Calculated properties

[r²SCAN+rVV10] Li7F in P-3m1: cell volume per atom = 17.0 Å^3/atom
[r²SCAN+U] Co2TeO6 in P-31m: crystallographic density Dx = 6.78 g/cm³, decomposition energy (negative if stable) = 64 meV atom⁻¹
[a calculation of effective masses (r²SCAN on HSE06's structure, without spin-orbit coupling)] Cd2ScAsO6 in R-3: avg. mh* = 2.50 m_e, conduction-band density of states effective mass = 0.31 m_e, electron effective mass in the lightest direction = 0.31 m_e, effective electron mass mn* in the direction of largest mass = 0.35 m_e, energy separation to the next conduction band at the CBM = 2.36 eV, hole DOS mass = 3.96 m_e
[r2SCAN meta-GGA] SrCaIBr3 in P2_1: ε_inf = 3.45
[Boltzmann equation in PET-MAD, on a structure that the potential relaxed and DFT didn't] LaAgO3 in Pnma, temperature: 300: relative coherence contribution to the lattice thermal conductivity at 300 K (BTE, machine-learned potential) = 6 %, 4-phonon scattering normalised by total scattering for heat-transporting modes at 300 K (phonon Boltzmann equation, MLFF) = 4 %, MLIP-BTE mean free path Λ50 at 50% thermal conductivity accumulation at 300 K = 22.8 nm
[r2SCAN meta-GGA] NaBa4Bi3O12 in Im-3m: cell volume per atom = 15.7 Å^3/atom
[r2SCAN meta-GGA] RbAl2TaO6 in R-3: crystallographic density Dx = 4.61 g/cm³, decomposition energy (negative if stable) = 111 meV atom⁻¹, cohesion energy = 6.26 eV atom⁻¹
[derived from perturbation theory for the dielectric response (r²SCAN)] Ag(NH3)Br in P2_1/m: in-plane birefringence = 0.053